According to DFT-r2SCAN, a-ZrO2 covered by Rh3Al (remark: a learned potential made the glass) has a vacuum work function of the separated metal slab of 4.51 eV and a work of separation with slabs frozen at the interface geometry of 2.10 J/m^2. According to DFT-r2SCAN, a-Al2O3 covered by IrSi3 (remark: a learned potential made the glass) has a vacuum work function of the separated metal slab of 4.72 eV and a work of separation with slabs frozen at the interface geometry of 1.57 J/m^2. According to DFT-r2SCAN, Pt3Cu on amorphous Al2O3 (remark: a learned potential made the glass) has a vacuum work function of the separated metal slab of 5.00 eV and a work of separation with slabs frozen at the interface geometry of 1.36 J/m^2. At the DFT-r2SCAN level, MoTa on amorphous Al2O3 (remark: a learned potential made the glass) shows a vacuum work function of the separated metal slab of 4.00 eV and a work of separation with slabs frozen at the interface geometry of 2.68 J/m^2. According to DFT-r2SCAN, a-Al2O3 covered by Au3Hf (remark: a learned potential made the glass) has a vacuum work function of the separated metal slab of 4.25 eV and a work of separation with slabs frozen at the interface geometry of 1.43 J/m^2. At the DFT-r2SCAN level, a-HfO2 covered by Ba3Al (remark: a learned potential made the glass) shows a vacuum work function of the separated metal slab of 2.32 eV. According to DFT-r2SCAN, a-HfO2 covered by Sr3Si (remark: a learned potential made the glass) has a vacuum work function of the separated metal slab of 2.70 eV. At the DFT-r2SCAN level, a-Al2O3 covered by Pt3Ti (remark: a learned potential made the glass) shows a vacuum work function of the separated metal slab of 4.55 eV and a work of separation with slabs frozen at the interface geometry of 1.81 J/m^2. According to DFT-r2SCAN, Al3Pt on amorphous HfSiO4 (remark: a learned potential made the glass) has a vacuum work function of the separated metal slab of 4.17 eV and a work of separation with slabs frozen at the interface geometry of 1.25 J/m^2. At the DFT-r2SCAN level, AgRu on amorphous HfO2 (remark: a learned potential made the glass) shows a vacuum work function of the separated metal slab of 4.08 eV and a work of separation with slabs frozen at the interface geometry of 0.599 J/m^2. At the DFT-r2SCAN level, Pb3Al on amorphous Al2O3 (remark: a learned potential made the glass) shows a vacuum work function of the separated metal slab of 3.94 eV and a work of separation with slabs frozen at the interface geometry of 0.520 J/m^2. According to DFT-r2SCAN, a-ZrO2 covered by AuW (remark: a learned potential made the glass) has a vacuum work function of the separated metal slab of 4.54 eV and a work of separation with slabs frozen at the interface geometry of 1.25 J/m^2.